KBa$_2$SrCrTiRu$_2$O$_{12}$ (P2$_1$/m, monoclinic) was studied in DFT (r2SCAN), where its density equals 5.75 g/cm³, its energy above competing phases equals 32 meV/atom and its cohesive energy equals 5.50 eV/atom.
Within r2SCAN+rVV10, CuTiSbS4 (C2/m) is found to have a density of 3.58 g/cm³, an energy above competing phases of 111 meV/atom and a cohesive energy of 4.19 eV/atom.
MnPtS$_4$ (Imma, orthorhombic) was studied in DFT (r2SCAN), where its density equals 5.34 g/cm³, its energy above competing phases equals 23 meV/atom and its cohesive energy equals 4.05 eV/atom.
Mg$_3$ZrO$_5$ (Pca2$_1$, orthorhombic) was studied in DFT (r2SCAN), where its density equals 4.28 g/cm³, its energy above competing phases equals 52 meV/atom and its cohesive energy equals 5.96 eV/atom.